When the potassium bismuth molybdenum oxide K₅BiMoO₄ (space group P1̄) is calculated with r2SCAN, the density is 3.22 g/cm^3, the energy relative to competing phases is 13 meV/atom and the cohesion energy is 3.76 eV/atom. When the strontium zinc arsenide SrZn₂As₂ (space group P3̄m1) is calculated with r²SCAN+rVV10, the density is 5.54 g/cm^3, the energy relative to competing phases is -91 meV/atom and the cohesion energy is 3.10 eV/atom. We ran BEEF-vdW on CaCu₄Al intermetallic (space group Cmmm) and found that its density is 5.46 g/cm^3 and its Fermi-level density of states is 0.49 per eV per atom. We ran r²SCAN+rVV10 on the strontium thorium nitride SrThN₂ (space group R3̄m) and found that its density is 7.96 g/cm^3, its energy relative to competing phases is -184 meV/atom and its cohesion energy is 6.07 eV/atom. We ran r2SCAN on the magnesium palladium silicide Mg₂PdSi (space group F4̄3m) and found that its density is 4.80 g/cm^3, its energy relative to competing phases is 229 meV/atom, its cohesion energy is 3.30 eV/atom and its Fermi-level density of states is 0.21 per eV per atom. We ran r²SCAN+rVV10 on Cs3HoS3 (space group C2/m) and found that its density is 3.98 g/cm^3 and its energy relative to competing phases is 62 meV/atom. We ran r²SCAN+rVV10 on the neodymium gold arsenide NdAuAs₂ (space group I4̄m2) and found that its density is 8.80 g/cm^3, its energy relative to competing phases is 113 meV/atom and its Fermi-level density of states is 0.27 per eV per atom. We ran r2SCAN on Cs2MgSe2 (space group Ibam) and found that its density is 3.96 g/cm^3, its energy relative to competing phases is -36 meV/atom and its cohesion energy is 3.12 eV/atom.